Simulation summary

hydrolytic cleavage of the silicon–oxygen bond of the SiO2 model compound Si(OSiH3)(OH)2-OH by H2O in an aqueous medium (associative reaction in pure water with 3 more waters included explicitly) was studied in ωB97M-V/C-PCM//B3LYP-D4 (remark: this method missed its lab check), where its Gibbs energy of the reactant complex relative to the separated reactants (25 °C) equals 9.4 kJ/mol, its Gibbs energy of the first transition state relative to the separated reactants (Si-O forms, 25 °C) equals 57.6 kJ/mol, its Gibbs energy of the first intermediate relative to the separated reactants (adduct, 25 °C) equals 58.3 kJ/mol, its Gibbs energy of the second intermediate relative to the separated reactants (adduct, 25 °C) equals 92.1 kJ/mol, its Gibbs energy of the third intermediate relative to the separated reactants (adduct, 25 °C) equals 52.7 kJ/mol and its Gibbs energy of the fourth transition state relative to the separated reactants (Si-O breaks, 25 °C) equals 56.4 kJ/mol.
aqueous Hf-O scission with H2O2 as the etching species (no O-O cleavage, Hf(OH)F2-OHf(OH)3 cluster for HfO2) (3 extra explicit H2O, [etchant] = 1 M, incoming ligand coordinates to the metal first) was studied in r²SCAN-D4/SMD//B3LYP-D4 (remark: this method missed its lab check; includes the metal's uptake of water; the metal may hold too few waters; forms with a further bridge, which can be much lower, were left out), where its Gibbs energy of the reactant complex relative to the separated reactants (25 °C) equals -95.2 kJ/mol, its Gibbs energy of the first transition state relative to the separated reactants (Hf-O forms, 25 °C) equals -76.9 kJ/mol, its Gibbs energy of the first intermediate relative to the separated reactants (with the bond whole and a new group other than water on the metal, 25 °C) equals -110.0 kJ/mol, its Gibbs energy of the second intermediate relative to the separated reactants (with the bond whole and a new group other than water on the metal, 25 °C) equals -136.9 kJ/mol, its Gibbs energy of the third transition state relative to the separated reactants (Hf-O breaks, 25 °C) equals -76.7 kJ/mol and its Gibbs energy of the product complex relative to the separated reactants (25 °C) equals -100.7 kJ/mol.
Within ωB97M-V/C-PCM//B3LYP-D4, the reaction of the SiGe model cluster Si(OH)3-GeH3 with OH⁻ and N(CH3)4⁺ in water that breaks the Si–Ge bond (reactants plus 3 explicit H2O, preformed etchant complex conc. 1 M, associative mechanism) (remark: this method missed its lab check) is found to have a Gibbs energy of the reactant complex relative to the separated reactants (25 °C) of -37.6 kJ/mol, a Gibbs energy of the first transition state relative to the separated reactants (Si-O forms, 25 °C) of 25.6 kJ/mol, a Gibbs energy of the first intermediate relative to the separated reactants (adduct, 25 °C) of -11.1 kJ/mol, a Gibbs energy of the second transition state relative to the separated reactants (Si-Ge breaks, 25 °C) of -7.9 kJ/mol, a Gibbs energy of the second intermediate relative to the separated reactants (with the bond broken and a new group on the center, 25 °C) of -69.0 kJ/mol and a Gibbs energy of the third transition state relative to the separated reactants (H transfer, 25 °C) of -49.4 kJ/mol.
Within ωB97M-V/C-PCM//B3LYP-D4, HBr attack on an AlCl2(H2O)-NH2 cluster representing AlN with Al–N bond rupture in aqueous medium (3 extra explicit H2O, [preassociated etchant] = 1 M, via initial coordination of the entering group to the metal) (remark: this method missed its lab check; includes the metal's uptake of water; the metal may hold too few waters) is found to have a Gibbs energy of the reactant complex relative to the separated reactants (25 °C) of -53.9 kJ/mol, a Gibbs energy of the first transition state relative to the separated reactants (Al-Br forms, 25 °C) of -18.2 kJ/mol, a Gibbs energy of the intermediate relative to the separated reactants (with the bond whole and a new group other than water on the metal, 25 °C) of -26.5 kJ/mol, a Gibbs energy of the second transition state relative to the separated reactants (Al-N breaks and H transfer, 25 °C) of 39.8 kJ/mol and a Gibbs energy of the product complex relative to the separated reactants (25 °C) of -17.7 kJ/mol.
the aqueous cleavage of the Si-Si bond of SiH(OSiH3)(SiH3)-SiH3 (a cluster model of silicon's native oxide) by HF with H3O⁺ (extra explicit H2O: 3, etchant: 1 mol/L, preassociated, pathway: direct, no adduct) was studied in PBE0-D3(BJ)/SMD//B3LYP-D4 (remark: this method missed its lab check), where its Gibbs energy of the reactant complex relative to the separated reactants (25 °C) equals 29.2 kJ/mol, its Gibbs energy of the transition state relative to the separated reactants (Si-F forms, Si-Si breaks and 4 H transfers, 25 °C) equals 129.8 kJ/mol and its Gibbs energy of the product complex relative to the separated reactants (25 °C) equals -58.3 kJ/mol.
Within ωB97M-V/C-PCM//B3LYP-D4, wet-chemical oxidation of the Si-Si bond in the silicon model cluster SiH3-SiH3 by aqueous HO2⁻ (reactants plus 2 explicit H2O, etchant conc. 1 M, multistep oxidative route) (remark: this method missed its lab check) is found to have a Gibbs energy of the reactant complex relative to the separated reactants (25 °C) of 24.6 kJ/mol, a Gibbs energy of the first transition state relative to the separated reactants (Si-O forms, 25 °C) of 23.4 kJ/mol, a Gibbs energy of the intermediate relative to the separated reactants (with the bond whole, 25 °C) of 19.0 kJ/mol, a Gibbs energy of the second transition state relative to the separated reactants (Si-O forms, Si-Si breaks and O-O breaks, 25 °C) of 46.9 kJ/mol and a Gibbs energy of the product complex relative to the separated reactants (25 °C) of -507.8 kJ/mol.
H3PO4-assisted hydrolysis of the Si–N bond in the SiCN cluster model SiF3-N(CH3)2 in aqueous solution (3 added explicit waters, c(etchant) = 1 mol/L, along the associative path) was studied in r²SCAN-D4/SMD//B3LYP-D4 (remark: this method missed its lab check), where its Gibbs energy of the reactant complex relative to the separated reactants (25 °C) equals 16.8 kJ/mol, its Gibbs energy of the first transition state relative to the separated reactants (Si-O forms and H transfer, 25 °C) equals 17.7 kJ/mol, its Gibbs energy of the first intermediate relative to the separated reactants (adduct, 25 °C) equals -53.6 kJ/mol, its Gibbs energy of the second transition state relative to the separated reactants (Si-O forms, 25 °C) equals -24.1 kJ/mol, its Gibbs energy of the second intermediate relative to the separated reactants (adduct, 25 °C) equals -70.6 kJ/mol and its Gibbs energy of the third transition state relative to the separated reactants (Si-O breaks and 2 H transfers, 25 °C) equals -11.5 kJ/mol.
the aqueous cleavage of the Si-O bond of Si(CH=CH2)(CH3)2-OSiH3 (a cluster model of a silylated oxide or low-k film) by HF2⁻ (3 added explicit waters, c(etchant) = 1 mol/L, along the associative path) was studied in r²SCAN-D4/SMD//B3LYP-D4 (remark: this method missed its lab check), where its Gibbs energy of the reactant complex relative to the separated reactants (25 °C) equals 26.0 kJ/mol, its Gibbs energy of the first transition state relative to the separated reactants (Si-F forms and 2 H transfers, 25 °C) equals 74.4 kJ/mol, its Gibbs energy of the intermediate relative to the separated reactants (adduct, 25 °C) equals 68.0 kJ/mol, its Gibbs energy of the second transition state relative to the separated reactants (Si-O breaks and H transfer, 25 °C) equals 69.2 kJ/mol and its Gibbs energy of the product complex relative to the separated reactants (25 °C) equals 22.7 kJ/mol.
Within DLPNO-CCSD(T)/CBS//B3LYP-D4 plus ωB97M-V/SMD solvation, B–N bond rupture of B(NH2)2–NHB(NH2)2, a boron nitride cluster model, by water-solvated HF (3 added explicit waters, c(etchant) = 1 mol/L, along the associative path) (remark: this method missed its lab check) is found to have a Gibbs energy of the reactant complex relative to the separated reactants (25 °C) of 14.2 kJ/mol, a Gibbs energy of the first transition state relative to the separated reactants (B-F forms, 25 °C) of 43.2 kJ/mol, a Gibbs energy of the first intermediate relative to the separated reactants (adduct, 25 °C) of -10.2 kJ/mol, a Gibbs energy of the second intermediate relative to the separated reactants (adduct, 25 °C) of 33.7 kJ/mol, a Gibbs energy of the third intermediate relative to the separated reactants (adduct, 25 °C) of 13.3 kJ/mol and a Gibbs energy of the fourth transition state relative to the separated reactants (B-N breaks, 25 °C) of 30.5 kJ/mol.
Within PBE0-D3(BJ)/SMD//B3LYP-D4, HBr attack on an In(OH)2(H2O)-SbH2 cluster representing InSb with In–Sb bond rupture in aqueous medium (3 extra explicit H2O, [preassociated etchant] = 1 M, via initial coordination of the entering group to the metal) (remark: this method missed its lab check; includes the metal's uptake of water; the metal may hold too few waters) is found to have a Gibbs energy of the reactant complex relative to the separated reactants (25 °C) of -55.9 kJ/mol, a Gibbs energy of the first intermediate relative to the separated reactants (with the bond whole and a new group other than water on the metal, 25 °C) of -81.3 kJ/mol, a Gibbs energy of the second transition state relative to the separated reactants (H transfer, 25 °C) of 47.0 kJ/mol, a Gibbs energy of the second intermediate relative to the separated reactants (with the bond whole and a new group other than water on the metal, 25 °C) of 14.2 kJ/mol, a Gibbs energy of the third transition state relative to the separated reactants (In-Sb breaks, 25 °C) of 25.3 kJ/mol and a Gibbs energy of the product complex relative to the separated reactants (25 °C) of 1.9 kJ/mol.
H3PO4 attack on a Si(OH)2F-OSi(OH)3 cluster representing SiO2 with Si–O bond rupture in aqueous medium (3 added explicit waters, c(etchant) = 1 mol/L, along the associative path) was studied in ωB97M-V/SMD//B3LYP-D4 (remark: this method missed its lab check), where its Gibbs energy of the reactant complex relative to the separated reactants (25 °C) equals 5.0 kJ/mol and its Gibbs energy of the first intermediate relative to the separated reactants (adduct, 25 °C) equals 20.6 kJ/mol.
the aqueous cleavage of the Si-O bond of Si(OH)3-OGe(OH)3 (a cluster model of SiGe's oxide) by HF2⁻ with NH4⁺ (reactants plus 3 explicit H2O, preformed etchant complex conc. 1 M, associative mechanism) was studied in ωB97M-V/SMD//B3LYP-D4 (remark: this method missed its lab check), where its Gibbs energy of the reactant complex relative to the separated reactants (25 °C) equals -0.7 kJ/mol, its Gibbs energy of the first transition state relative to the separated reactants (Si-F forms, 25 °C) equals 42.4 kJ/mol, its Gibbs energy of the first intermediate relative to the separated reactants (adduct, 25 °C) equals 23.0 kJ/mol, its Gibbs energy of the second intermediate relative to the separated reactants (adduct, 25 °C) equals 32.1 kJ/mol and its Gibbs energy of the product complex relative to the separated reactants (25 °C) equals -0.2 kJ/mol.
the aqueous oxidation of the Si-H bond of SiH2(OH)-H by HO2⁻ (3 further explicit waters, etchant at 1 mol/L, multistep oxidation) was studied in r²SCAN-D4/SMD//B3LYP-D4 (remark: this method missed its lab check), where its Gibbs energy of the reactant complex relative to the separated reactants (25 °C) equals -14.6 kJ/mol, its Gibbs energy of the first transition state relative to the separated reactants (Si-O forms, 25 °C) equals 16.2 kJ/mol, its Gibbs energy of the intermediate relative to the separated reactants (adduct, 25 °C) equals -6.8 kJ/mol, its Gibbs energy of the second transition state relative to the separated reactants (H-O forms, Si-H breaks, O-O breaks and H transfer, 25 °C) equals 9.6 kJ/mol and its Gibbs energy of the product complex relative to the separated reactants (25 °C) equals -446.9 kJ/mol.
Within r²SCAN-D4/SMD//B3LYP-D4, the reaction of the SiGe model cluster SiH(GeH3)2-GeH3 with OH⁻ and N(CH3)4⁺ in water that breaks the Si–Ge bond (reactants plus 3 explicit H2O, preformed etchant complex conc. 1 M, associative mechanism) (remark: this method missed its lab check) is found to have a Gibbs energy of the reactant complex relative to the separated reactants (25 °C) of 30.1 kJ/mol, a Gibbs energy of the first transition state relative to the separated reactants (Si-O forms, 25 °C) of 51.6 kJ/mol, a Gibbs energy of the first intermediate relative to the separated reactants (adduct, 25 °C) of 28.9 kJ/mol, a Gibbs energy of the second intermediate relative to the separated reactants (with the bond broken and a new group on the center, 25 °C) of 20.5 kJ/mol, a Gibbs energy of the third transition state relative to the separated reactants (H transfer, 25 °C) of 19.3 kJ/mol and a Gibbs energy of the product complex relative to the separated reactants (25 °C) of -43.8 kJ/mol.
Within PBE0-D3(BJ)/SMD//B3LYP-D4, the aqueous cleavage of the Si-N bond of Si(NH2)3-NH2 (a cluster model of silicon nitride) by water (2 further explicit waters, in pure water, associative path) (remark: this method missed its lab check) is found to have a Gibbs energy of the reactant complex relative to the separated reactants (25 °C) of 5.9 kJ/mol, a Gibbs energy of the first transition state relative to the separated reactants (Si-O forms, 25 °C) of 76.8 kJ/mol, a Gibbs energy of the intermediate relative to the separated reactants (adduct, 25 °C) of -8.8 kJ/mol, a Gibbs energy of the second transition state relative to the separated reactants (Si-N breaks, 25 °C) of -4.1 kJ/mol and a Gibbs energy of the product complex relative to the separated reactants (25 °C) of -47.6 kJ/mol.
HF attack on a Si(OH)F2-OSiH3 cluster representing SiO2 with Si–O bond rupture in aqueous medium (4 added explicit waters, c(etchant) = 1 mol/L, along the associative path) was studied in PBE0-D3(BJ)/SMD//B3LYP-D4 (remark: this method missed its lab check), where its Gibbs energy of the reactant complex relative to the separated reactants (25 °C) equals 15.7 kJ/mol, its Gibbs energy of the first transition state relative to the separated reactants (Si-F forms and H transfer, 25 °C) equals 41.6 kJ/mol, its Gibbs energy of the intermediate relative to the separated reactants (adduct, 25 °C) equals 7.0 kJ/mol, its Gibbs energy of the second transition state relative to the separated reactants (Si-O breaks and H transfer, 25 °C) equals 38.4 kJ/mol and its Gibbs energy of the product complex relative to the separated reactants (25 °C) equals 18.6 kJ/mol.
Within LC-ωPBE-D3(BJ)/SMD//B3LYP-D4, the aqueous-phase reaction of H2O with Ge(GeH3)(OH)2-GeH3 (Ge cluster model) that breaks the Ge-Ge bond (associative reaction in pure water with 4 more waters included explicitly) (remark: this method missed its lab check) is found to have a Gibbs energy of the reactant complex relative to the separated reactants (25 °C) of 14.3 kJ/mol, a Gibbs energy of the first intermediate relative to the separated reactants (adduct, 25 °C) of 100.0 kJ/mol, a Gibbs energy of the second intermediate relative to the separated reactants (with the bond broken and a new group on the center, 25 °C) of 152.1 kJ/mol and a Gibbs energy of the product complex relative to the separated reactants (25 °C) of 13.3 kJ/mol.
Within ωB97M-V/C-PCM//B3LYP-D4, rupture of the Sc-N linkage in the Sc(OH)2(H2O)-NHSc(OH)2(H2O) cluster (a model of ScN) by H2O2 with its O-O bond intact, in water (3 extra explicit H2O, [etchant] = 1 M, incoming ligand coordinates to the metal first) (remark: this method missed its lab check; includes the metal's uptake of water; the metal may hold too few waters; forms with a further bridge, which can be much lower, were left out) is found to have a Gibbs energy of the reactant complex relative to the separated reactants (25 °C) of -89.4 kJ/mol, a Gibbs energy of the first transition state relative to the separated reactants (Sc-O forms and H transfer, 25 °C) of -58.4 kJ/mol, a Gibbs energy of the intermediate relative to the separated reactants (with the bond whole and a new group other than water on the metal, 25 °C) of -113.2 kJ/mol, a Gibbs energy of the second transition state relative to the separated reactants (Sc-N breaks and H transfer, 25 °C) of -56.7 kJ/mol and a Gibbs energy of the product complex relative to the separated reactants (25 °C) of -166.2 kJ/mol.
acid hydrolysis of the Si–C bond in the low-k organosilicate cluster model Si(OH)3-CH3 by aqueous H3O⁺ (no extra explicit H2O, [etchant] = 1 M, direct route, no adduct) was studied in DLPNO-CCSD(T)/CBS//B3LYP-D4 plus ωB97M-V/SMD solvation (remark: this method missed its lab check; a structure keeps a stray imaginary mode; with so few waters the separated reactants lie too high, so the etchant seems too reactive), where its Gibbs energy of the reactant complex relative to the separated reactants (25 °C) equals -2.1 kJ/mol.
Within LC-ωPBE-D3(BJ)/SMD//B3LYP-D4, the aqueous cleavage of the Hf-O bond of Hf(OH)3-OZr(OH)3 (a cluster model of doped or mixed HfO2) by water (3 extra explicit H2O, pure water, hydrolysis reaction) (remark: this method missed its lab check; includes the metal's uptake of water; the metal may hold too few waters; forms with a further bridge, which can be much lower, were left out) is found to have a Gibbs energy of the reactant complex relative to the separated reactants (25 °C) of -97.6 kJ/mol, a Gibbs energy of the transition state relative to the separated reactants (Hf-O breaks, 25 °C) of -43.9 kJ/mol and a Gibbs energy of the product complex relative to the separated reactants (25 °C) of -62.7 kJ/mol.
Within ωB97M-V/SMD//B3LYP-D4, the Si(NHSiH3)(NH2)2-NHSiH3 + 2 HF reaction in water (Si–N cleavage, silicon nitride cluster model) (reactants plus 3 explicit H2O, preformed etchant complex conc. 1 M, associative mechanism) (remark: this method missed its lab check) is found to have a Gibbs energy of the reactant complex relative to the separated reactants (25 °C) of -11.0 kJ/mol, a Gibbs energy of the first transition state relative to the separated reactants (Si-F forms and H transfer, 25 °C) of 5.5 kJ/mol, a Gibbs energy of the first intermediate relative to the separated reactants (adduct, 25 °C) of -50.3 kJ/mol, a Gibbs energy of the second transition state relative to the separated reactants (2 H transfers, 25 °C) of -43.3 kJ/mol, a Gibbs energy of the second intermediate relative to the separated reactants (adduct, 25 °C) of -75.0 kJ/mol and a Gibbs energy of the third transition state relative to the separated reactants (Si-F forms, 25 °C) of -45.7 kJ/mol.
Within ωB97M-V/C-PCM//B3LYP-D4, the aqueous cleavage of the Si-O bond of Si(OH)3-OH by acid hydrolysis with H3O⁺ (no further explicit waters, etchant at 1 mol/L, associative path) (remark: this method missed its lab check; with so few waters the separated reactants lie too high, so the etchant seems too reactive) is found to have a Gibbs energy of the reactant complex relative to the separated reactants (25 °C) of -12.8 kJ/mol, a Gibbs energy of the first transition state relative to the separated reactants (Si-O forms, 25 °C) of 26.3 kJ/mol, a Gibbs energy of the intermediate relative to the separated reactants (adduct, 25 °C) of 8.4 kJ/mol, a Gibbs energy of the second transition state relative to the separated reactants (Si-O breaks, 25 °C) of 25.9 kJ/mol and a Gibbs energy of the product complex relative to the separated reactants (25 °C) of -12.2 kJ/mol.
Within ωB97M-V/C-PCM//B3LYP-D4, aqueous In-O scission with H2O2 as the etching species (no O-O cleavage, In(OH)2(H2O)-OIn(OH)2(H2O) cluster for In2O3) (3 extra explicit H2O, [etchant] = 1 M, incoming ligand coordinates to the metal first) (remark: this method missed its lab check; includes the metal's uptake of water; the metal may hold too few waters; forms with a further bridge, which can be much lower, were left out) is found to have a Gibbs energy of the reactant complex relative to the separated reactants (25 °C) of -71.6 kJ/mol, a Gibbs energy of the first transition state relative to the separated reactants (In-O forms and H transfer, 25 °C) of -52.9 kJ/mol, a Gibbs energy of the intermediate relative to the separated reactants (with the bond whole and a new group other than water on the metal, 25 °C) of -73.8 kJ/mol, a Gibbs energy of the second transition state relative to the separated reactants (In-O breaks, 25 °C) of -33.1 kJ/mol and a Gibbs energy of the product complex relative to the separated reactants (25 °C) of -48.5 kJ/mol.
the aqueous cleavage of the Si-C bond of SiF3-C6H5 (a cluster model of a low-k film, as made or after a plasma) by HF (3 added explicit waters, c(etchant) = 1 mol/L, along the associative path) was studied in PBE0-D3(BJ)/SMD//B3LYP-D4 (remark: this method missed its lab check), where its Gibbs energy of the reactant complex relative to the separated reactants (25 °C) equals 24.2 kJ/mol, its Gibbs energy of the first transition state relative to the separated reactants (Si-F forms and H transfer, 25 °C) equals 35.5 kJ/mol, its Gibbs energy of the intermediate relative to the separated reactants (adduct, 25 °C) equals 12.8 kJ/mol, its Gibbs energy of the second transition state relative to the separated reactants (Si-C breaks and 2 H transfers, 25 °C) equals 109.5 kJ/mol and its Gibbs energy of the product complex relative to the separated reactants (25 °C) equals -79.3 kJ/mol.